Computed values

Crystal	Symmetry	Case	Method	Remark	Result
gaseous MoCl5(NiPr2)	-	name: pentachloro(diisopropylamido)molybdenum	binary-encounter-Bethe (BEB) theory on Hartree-Fock orbitals with an ωB97M-V threshold	not checked against measurements; its ionization threshold is unsure; spin-contaminated	electron-impact ionization rate coefficient (Maxwellian electrons, kT = 2 eV) 5e-16 m³/s; electron-impact ionization rate coefficient (Maxwellian electrons, kT = 3 eV) 5e-15 m³/s; electron-impact ionization rate coefficient (Maxwellian electrons, kT = 5 eV) 3.8e-14 m³/s; electron-impact ionization rate coefficient (Maxwellian electrons, kT = 10 eV) 2.2e-13 m³/s
cubic zirconium nitride (ZrN)	#225	vanadium atom occupying a Zr lattice site, rich limits set by the pure elements or spontaneous vacancies, ignoring other compounds	RPBE on r2SCAN geometries	not checked against measurements	solution energy (Zr-rich, V from bulk V) 1.43 eV; solution energy (N-rich, V from bulk V) -0.54 eV
the gas-phase abstraction Rh(EtCp)(chd) + F → Rh(cyclo[C(CHCH3)CHCHCHCH])(chd) + HF	-	chd: 1,3-cyclohexadiene	transition-state theory with Eckart tunneling on PBE0-D3(BJ)//ωB97X-D3(BJ)	not checked against measurements; in ωB97M-V at 300 °C it's limited by collisions, so only an upper bound; overstated, as the saddle lies below the reactants	log10 of the rate constant in cm³ molecule⁻¹ s⁻¹ (100 °C, high-pressure limit) -9.3; log10 of the rate constant in cm³ molecule⁻¹ s⁻¹ (200 °C, high-pressure limit) -9.2; log10 of the rate constant in cm³ molecule⁻¹ s⁻¹ (300 °C, high-pressure limit) -9.2; log10 of the rate constant in cm³ molecule⁻¹ s⁻¹ (400 °C, high-pressure limit) -9.2
Rh(hfac)(CO)2 adsorbed on Rh(100)	-	hfac: hexafluoroacetylacetonate	optB88-vdW//rev-vdW-DF2	the same calculation in rev-vdW-DF2 missed its lab check	adsorption energy (negative if bound) -4.24 eV; formation energy (against Rh(s), CH4(g), H2O(g), HF(g) and H2(g)) 9.34 eV
reaction ScSi(s) + SiH3N(CH3)2(g) → ScN(s) + 2 SiC(s) + 9/2 H2(g)	-	-	rev-vdW-DF2	not checked against measurements	electronic reaction energy -2.58 eV; reaction free energy with each gas at 1 bar (200 °C) -4.87 eV; reaction free energy with each gas at 1 bar (300 °C) -5.20 eV; reaction free energy with each gas at 1 bar (400 °C) -5.53 eV
the aqueous reaction H3PO4 + C6H10O3Si2 (SMILES O[Si](O)(O[SiH3])c1ccccc1) → C6H9O6PSi (SMILES O=P(O)(O)O[Si](O)(O)c1ccccc1) + SiH3(OH)	-	undissociated molecules at 1 mol/L in pure water, no explicit solvent	ωB97M-V/SMD//B3LYP-D4	checked against only a few measurements	Gibbs energy of reaction at 25 °C 8.2 kJ/mol; electronic energy of reaction 2.3 kJ/mol
an O vacancy near the interface of SiO2 on Si0.5Ge0.5(001) strained to Si	-	2.0 Å into the amorphous SiO2 from interface 1, total charge 0, reaction: Si-Si + HF → Si-F + H-Si	RPBE	one path at one site in one model; an end point may not be fully relaxed; not checked against measurements	energy of the initial state relative to the neutral site alone and HF in the gas 0.39 eV
zinc-blende SiC	-	B_C–Al_Si pair, 3C polytype, charge -1, spin 1/2, about C3v symmetry, nucleus: C with 4 Si at 1.87 to 1.91 Å, 2.98 Å from the atom with the most spin, mean of 3 alike	PBEsol on HSE06 geometries	-	isotropic ¹³C hyperfine coupling a 14.7 MHz; axial ¹³C hyperfine coupling b (A∥ = a + 2b) 5.02 MHz; net spin on the atom (in its Voronoi cell) 0.048 electrons